DFT results

At the SevenNet-l3i5 (machine-learned potential) level, a neutral interstitial F atom (F$_{\mathrm{i}}$) in CdHgSSe (R3m) (28-atom simulation cell, with respect to the elemental phases) shows a defect formation enthalpy ΔH$_{f}$ of -2.0 eV. At the r2SCAN level, a neutral O interstitial in NbSiC2 (R3m) (28-atom cell, from the pure elements) shows a defect formation enthalpy ΔH$_{f}$ of -1.4 eV. At the SevenNet-l3i5 (machine-learned potential) level, a neutral interstitial H atom (H$_{\mathrm{i}}$) in LiFeAs (P4/nmm) (24-atom simulation cell, with respect to the elemental phases) (remark: doubtful: it relaxed to a cell whose proportions differ from the given one's by over 8%) shows a defect formation enthalpy ΔH$_{f}$ of 0.6 eV. According to PBEsol, a neutral interstitial O atom (O$_{\mathrm{i}}$) in Al$_{2}$NP (R3m) (-1.5% biaxial epitaxial strain on (0001) (ordered-phase indexing), 28-atom simulation cell, elemental phases as reference) has a defect formation enthalpy ΔH$_{f}$ of -2.2 eV. At the PBE+D2 level, a neutral H interstitial in SnGeO4 (P-3m1) (24-atom cell, from the pure elements) (remark: doubtful: it includes the strain energy of another functional's geometry) shows a defect formation enthalpy ΔH$_{f}$ of -0.3 eV. At the PBEsol level, a neutral vacant O site (Va$_{\mathrm{O}}$) (next to 2 Hf) in Pb$_{2}$HfTiO$_{6}$ (P4mm) (30-atom simulation cell, with respect to the elemental phases) shows a defect formation enthalpy ΔH$_{f}$ of 5.2 eV. At the PBEsol level, a neutral vacant Sn site (Va$_{\mathrm{Sn}}$) in SnSi$_{5}$ (P2$_{1}$/m) (in the tin-rich limit, using a cell of 24 atoms) shows a defect formation enthalpy ΔH$_{f}$ of 3.1 eV. At the MACE-MPA-0 (machine-learned potential) level, a neutral vacant Ir site (Va$_{\mathrm{Ir}}$) in RuIr (P$\bar{6}$m2) (in the ruthenium-rich limit, using a cell of 36 atoms) shows a defect formation enthalpy ΔH$_{f}$ of 2.4 eV. At the LDA level, a neutral Cu interstitial in Cu (I4/mmm) (under -0.8% of biaxial strain in the (001) plane, 27-atom cell, from the pure elements) (remark: doubtful: it includes the strain energy of another functional's geometry) shows a defect formation enthalpy ΔH$_{f}$ of 3.0 eV. According to PBE, a neutral vacant Ta site (Va$_{\mathrm{Ta}}$) (site 2 of 2) in Hf$_{2}$Ta$_{3}$C$_{5}$ (Immm) (30-atom simulation cell, with respect to the elemental phases) (remark: doubtful: it includes the strain energy of another functional's geometry) has a defect formation enthalpy ΔH$_{f}$ of 5.2 eV. According to LAK, a neutral Nb-on-Se antisite in Nb5Se4 (I4/m) (27-atom cell, Nb-rich) (remark: doubtful: it includes the strain energy of another functional's geometry) has a defect formation enthalpy ΔH$_{f}$ of 1.6 eV. According to PBE, a neutral vacant Ba site (Va$_{\mathrm{Ba}}$) in Ba$_{2}$NbTiO$_{6}$ (P4/mmm) (30-atom simulation cell, with respect to the elemental phases) (remark: doubtful: it includes the strain energy of another functional's geometry) has a defect formation enthalpy ΔH$_{f}$ of 3.2 eV. According to r2SCAN, a neutral interstitial O atom (O$_{\mathrm{i}}$) in SnGeSi (P3m1) (24-atom simulation cell, with respect to the elemental phases) has a defect formation enthalpy ΔH$_{f}$ of -2.1 eV. At the PET-OMat-S+D3(BJ) (machine-learned potential) level, neutral antisite Sc on the In sublattice (Sc$_{\mathrm{In}}$) in Sc$_{3}$InGa$_{2}$N$_{6}$ (P3m1) (48-atom simulation cell, with respect to the elemental phases) shows a defect formation enthalpy ΔH$_{f}$ of -4.5 eV. According to PET-OMat-S (machine-learned potential), a neutral Nb vacancy in Ta2NbN3 (P-6) (36-atom cell, from the pure elements) has a defect formation enthalpy ΔH$_{f}$ of 2.9 eV. At the PBE level, neutral antisite Ni on the Si sublattice (Ni$_{\mathrm{Si}}$) in Co$_{3}$NiSi$_{8}$ (Pm$\bar{3}$m) (24-atom simulation cell, with respect to the elemental phases) shows a defect formation enthalpy ΔH$_{f}$ of 1.0 eV. At the MACE-MPA-0 (machine-learned potential) level, a neutral vacant Si site (Va$_{\mathrm{Si}}$) (site 3 of 4) in GeSi$_{4}$C (P3m1) (24-atom simulation cell, with respect to the elemental phases) shows a defect formation enthalpy ΔH$_{f}$ of 2.7 eV. At the PET-MAD-S 1.6 (machine-learned potential) level, a neutral vacant Se site (Va$_{\mathrm{Se}}$) (3-fold site) in a sheet of Sb$_{2}$Se$_{2}$Te (35-atom simulation cell, biaxially strained in-plane by -1.5%, relative to the pure elements) shows a defect formation enthalpy ΔH$_{f}$ of 1.3 eV. At the MACE-MPA-0 (machine-learned potential) level, a neutral Ba vacancy in Ba2NbSnO6 (P4/mmm) (30-atom cell, from the pure elements) shows a defect formation enthalpy ΔH$_{f}$ of 2.8 eV. According to PBE, a neutral Ta vacancy in TaTiSi2 (R-3m) (28-atom cell, from the pure elements) (remark: doubtful: it includes the strain energy of another functional's geometry) has a defect formation enthalpy ΔH$_{f}$ of 1.5 eV. At the PBEsol level, a neutral C-on-Si antisite in 3C-SiC (F-43m) (54-atom cell, Si-rich) shows a defect formation enthalpy ΔH$_{f}$ of 4.2 eV. At the r2SCAN level, a neutral vacant Ti site (Va$_{\mathrm{Ti}}$) in Ba$_{2}$ZrTiO$_{6}$ (Fm$\bar{3}$m) (40-atom simulation cell, with respect to the elemental phases) shows a defect formation enthalpy ΔH$_{f}$ of 16.5 eV. According to SevenNet-0 (machine-learned potential), neutral antisite Sb on the Al sublattice (Sb$_{\mathrm{Al}}$) (site 2 of 3) in Ga$_{2}$Al$_{3}$Sb$_{4}$As (Cm) (30-atom simulation cell, with respect to the elemental phases) has a defect formation enthalpy ΔH$_{f}$ of 1.0 eV. According to MACE-MPA-0 (machine-learned potential), a neutral vacant O site (Va$_{\mathrm{O}}$) (next to 1 Ge and 2 Si) in GeSiO$_{4}$ (P2$_{1}$/c) (36-atom simulation cell, with respect to the elemental phases) has a defect formation enthalpy ΔH$_{f}$ of 5.3 eV. According to PBEsol+D3(BJ), a neutral vacant As site (Va$_{\mathrm{As}}$) (site 2 of 3) in Al$_{2}$AsP (P3m1) (48-atom simulation cell, with respect to the elemental phases) (remark: doubtful: it includes the strain energy of another functional's geometry) has a defect formation enthalpy ΔH$_{f}$ of 3.7 eV. At the MACE-MPA-0 (machine-learned potential) level, a neutral vacant Hg site (Va$_{\mathrm{Hg}}$) (next to 1 S and 3 Se) in Hg$_{2}$Zn$_{3}$S$_{2}$Se$_{3}$ (Cm) (30-atom simulation cell, with respect to the elemental phases) shows a defect formation enthalpy ΔH$_{f}$ of 1.2 eV. According to PET-OMat-S (machine-learned potential), a neutral vacant Sb site (Va$_{\mathrm{Sb}}$) (next to 6 Se) in GeSb$_{2}$Se$_{2}$Te$_{2}$ (R3m) (28-atom simulation cell, with respect to the elemental phases) (remark: doubtful: it includes the strain energy of another functional's geometry) has a defect formation enthalpy ΔH$_{f}$ of 0.6 eV. At the PBEsol level, a neutral Ge vacancy (site 1 of 5) in SiGe5N8 (Pm) (28-atom cell, from the pure elements) shows a defect formation enthalpy ΔH$_{f}$ of 9.3 eV. At the PBEsol level, a neutral vacant N site (Va$_{\mathrm{N}}$) (4-fold site) in YMo$_{4}$N$_{5}$ (P4/mmm) (30-atom simulation cell, with respect to the elemental phases) shows a defect formation enthalpy ΔH$_{f}$ of 2.8 eV. According to LDA, a neutral Ga-on-Al antisite (site 1 of 2) in GaAl2N3 (P3m1) (24-atom cell, from the pure elements) (remark: doubtful: it includes the strain energy of another functional's geometry) has a defect formation enthalpy ΔH$_{f}$ of 1.9 eV. According to LDA, a neutral O interstitial in α-Cs3Sb2Cl9 (P321) (28-atom cell, from the pure elements) (remark: doubtful: it includes the strain energy of another functional's geometry) has a defect formation enthalpy ΔH$_{f}$ of 0.1 eV. At the SCAN level, neutral interstitial N (N$_{\mathrm{i}}$) in layered hexagonal AlN (in the aluminum-rich limit, using a cell of 48 atoms) (remark: doubtful: it includes the strain energy of another functional's geometry) shows a defect formation enthalpy ΔH$_{f}$ of 7.7 eV.